[DFT (r2SCAN)] AuPd2Ac2 (Cmmm): L* = 74, colour parameter a* = 0.00, CIELAB yellow-blue coordinate b* = 7, chroma in the CIE L*a*b* colour space = 7
[DFT (r2SCAN)] AlCu (P21/m): L* = 84, colour parameter a* = 0.00, CIELAB yellow-blue coordinate b* = -3, chroma in the CIE L*a*b* colour space = 3